Computed values

formula  space group  functional  result
palladium indium antimonide (Pd₁₄InSb)  No. 123  r²SCAN  ε″ (interband, 0.5 eV) 106; ε″ (interband, 0.75 eV) 58; ε″ (interband, 1 eV) 43; ε″ (interband, 1.25 eV) 33; ε″ (interband, 1.5 eV) 28; ε″ (interband, 2 eV) 18
cobalt titanium sulfide (CoTi₂S₄)  No. 227  HSE  calculated minimum direct energy gap 1.01 eV
Sr₂Cu₂GaAlO₇  No. 46  r²SCAN  energy separation to the next valence band of the same spin 0.00 eV
yttrium tin selenide (Y₂SnSe₄)  No. 227  HSE  calculated bandgap energy 1.74 eV
Sr2Au5Al5  Amm2  r²SCAN  density of states at the Fermi energy including spin-orbit interaction 0.30 per eV per atom
BaCuAgSn₂ intermetallic  No. 119  r²SCAN  average interband ε₂ between 800 and 2500 nm 11
strontium gallium germanide (SrGa₃Ge)  No. 107  r²SCAN  unsigned quadrupole coupling constant (QCC) of Ge 6.99 MHz; frequency of the uppermost Ge NQR line 1.17 MHz
magnesium iron boride (MgFe₃B₄)  No. 63  r²SCAN  net magnetization 0.16 μB per atom
cesium bismuth oxide (Cs₆Bi₄O₉)  No. 2  r²SCAN  average electron effective mass 1.40 mₑ
barium scandium gallium oxide (Ba₂ScGaO₅)  No. 74  GW (G₀W₀@r2SCAN)  calculated bandgap energy 4.92 eV
Sr₂Cu(HSeO₃)₂(SeO₃)₂  No. 2  r²SCAN  bulk modulus B 39 GPa
Rh₂SnBi intermetallic  No. 187  r²SCAN  ε″ (interband, 3 eV) 9.9; ε″ (interband, 5 eV) 9.4
TiP2O7  P21/c  r²SCAN  zz component of the Ti electric-field-gradient tensor in its principal axis system 1.11 ×10²¹ V/m²; quadrupole asymmetry parameter for titanium 0.23; unsigned quadrupole coupling constant (QCC) of Ti 6.62 MHz; frequency of the uppermost Ti NQR line 1.41 MHz
SrMg₄Au₂ intermetallic  No. 136  r²SCAN  absorption cross section per unit volume of a small sphere in water from 400 to 700 nm 18 μm²/μm³; absorption cross section per unit volume of a small sphere in water from 700 to 1350 nm 3.4 μm²/μm³
Li2Ag2Cl5  Ima2  r²SCAN  ωp 1.31 eV; root-mean-square Fermi velocity 1.76 ×10⁵ m/s; resistivity–mean free path product (ρλ) 56.9 ×10⁻¹⁶ Ω m²; lowest plasma frequency ωp 0.82 eV; ħω_p (max) 1.52 eV; ρ0λ along the best axis 45.5 ×10⁻¹⁶ Ω m²
CaMg4Ge2  P42/mnm  r²SCAN  ωp 2.91 eV; root-mean-square Fermi velocity 4.59 ×10⁵ m/s; resistivity–mean free path product (ρλ) 29.0 ×10⁻¹⁶ Ω m²; lowest plasma frequency ωp 2.54 eV; ħω_p (max) 3.07 eV; ρ0λ along the best axis 27.0 ×10⁻¹⁶ Ω m²